monoclinic HfO2 (P21/c), F on O's site next to a vacancy of Hf, in its lowest form at each charge by DFT-HSE06 (remark: not checked against measurements) => ΔE_form at ε_vol = -1.5% (hydrostatic), q = -3, EF at VBM 160 meV, ΔE_form at ε_vol = +1.5% (hydrostatic), q = -3, EF at VBM -134 meV, formation enthalpy change of the defect in charge state -3 with -2% equibiaxial strain in the (001) plane, Fermi energy at the valence-band edge 369 meV, formation enthalpy change of the defect in charge state -3 with +2% equibiaxial strain in the (001) plane, Fermi energy at the valence-band edge -387 meV, formation energy change ΔE_form at the VBM for defect charge -3 (uniaxial stress ∥ [100], -1% strain) 152 meV, formation energy change ΔE_form at the VBM for defect charge -3 (uniaxial stress ∥ [100], +1% strain) -162 meV
4H-SiC, boron atom occupying a silicon lattice site adjacent to oxygen in an interstitial position, in its lowest form at each charge by DFT-HSE06 (remark: not checked against measurements) => change in defect formation energy at -1.5% volumetric strain under hydrostatic deformation, charge state 0 120 meV, change in defect formation energy at +1.5% volumetric strain under hydrostatic deformation, charge state 0 -121 meV, strain-induced shift in formation energy under -2% in-plane biaxial strain on (001), charge state q = 0 273 meV, strain-induced shift in formation energy under +2% in-plane biaxial strain on (001), charge state q = 0 -282 meV, change in defect formation energy at -1% strain under uniaxial stress along [100] for charge state 0, most favorable orientation -81 meV, change in defect formation energy at +1% strain under uniaxial stress along [100] for charge state 0, most favorable orientation -129 meV
Si, beryllium in an interstitial position, in its lowest form at each charge by DFT-HSE06 => ΔE_form at ε_vol = -1.5% (hydrostatic), q = +1, EF at VBM 44 meV, ΔE_form at ε_vol = +1.5% (hydrostatic), q = +1, EF at VBM -42 meV, strain-induced change in formation energy of the defect in charge state +1 with the Fermi level at the valence band maximum, most favourable orientation, (001) biaxial strain of -2% 159 meV, strain-induced change in formation energy of the defect in charge state +1 with the Fermi level at the valence band maximum, most favourable orientation, (001) biaxial strain of +2% 87 meV, formation enthalpy change of the defect in charge state +1 with uniaxial loading along [110] to -1% strain, preferred orientation, Fermi energy at the valence-band edge 61 meV, formation enthalpy change of the defect in charge state +1 with uniaxial loading along [110] to +1% strain, preferred orientation, Fermi energy at the valence-band edge -10 meV